clean Si(100)-p(2×2) with buckled dimers, reaction PCl3 → PCl2* + Cl*, 1.18 nm² supercell, gas pressure 10 Pa; transition-state theory on HSE06-D3(BJ)//r2SCAN+rVV10 (remark: r2SCAN+rVV10 missed its lab check on sticking probabilities; an upper limit; no saddle was found); log10 of the reactive sticking coefficient at 250 °C: 0.0
the gas-phase reaction Al(CH3CH(CH3)O)(CH3)2 + Si(CH3)(OSiH3)3 → Al(CH3)3 + Si(OSiH3)3(OCH(CH3)2), second reactant: a molecular model of a methyl; surface modeled: a low-k organosilicate; transition-state theory with Eckart tunneling on ωB97M-V//ωB97X-D3(BJ) (remark: not checked against measurements; another of the model's groups binds in the highest saddle, which may lie too low); log10 P_rxn (per collision, T = 100 °C, high-pressure limit): -16.1; log10 P_rxn (per collision, T = 200 °C, high-pressure limit): -14.6; log10 P_rxn (per collision, T = 300 °C, high-pressure limit): -13.5; log10 P_rxn (per collision, T = 400 °C, high-pressure limit): -12.7